According to r²SCAN, an O atom (bonded to 2 In, 1 Ga and 1 Zn; to 2 In and 1 Ga without the defect; 2.52 Å from the defect) at interstitial H (charge -1; as a hydroxyl; nearest metals Zn at 2.5 Å, Ga at 2.7 Å, Ga at 2.8 Å, Zn at 2.8 Å and In at 2.9 Å) in amorphous InGaZnO4 (cooled at 3 K/ps) (remark: not checked against measurements; a learned potential made the glass; metals trap two of the electrons, and in HSE06 such forms are almost never as stable as charge +1; without the cell's charged background, about 0.2 eV higher per unit of positive charge; with the core hole its sign may differ) has an initial-state O 1s binding-energy shift (relative to its element's mean in the defect-free film) of -0.53 eV and an initial-state O 1s binding-energy shift (relative to the same atom without the defect) of -0.07 eV.